DFT results

V2C deposited on N-terminated diamond(100)
functional: r²SCAN
γ_int: 3.17 J/m^2

BaSi deposited on InGaP2(110)
functional: r²SCAN
γ_int: -0.33 J/m^2

PtGa2 deposited on GaP(110)
functional: r²SCAN
γ_int: 1.00 J/m^2

LaC2 deposited on InAs(110)
functional: r²SCAN
γ_int: -0.60 J/m^2

YPb3 deposited on Ge(110)
functional: r²SCAN
γ_int: 0.03 J/m^2

Nb3Ir on Cd2SeTe(001)
functional: r²SCAN
γ_int: 0.80 J/m^2

ScNi on Ge(110)
functional: r²SCAN
γ_int: -0.56 J/m^2

Cr on α-Ga2O3(0001)
functional: r²SCAN
γ_int: 1.25 J/m^2

V5Si3 deposited on Ge(110)
functional: r²SCAN
γ_int: 1.47 J/m^2

BePd deposited on ZnO(000-1)
functional: r²SCAN
γ_int: -2.00 J/m^2

AuZn on 4H-SiC(0001)
functional: r²SCAN
γ_int: 1.58 J/m^2

Y2In deposited on AlN(0001)
functional: r²SCAN
γ_int: 1.32 J/m^2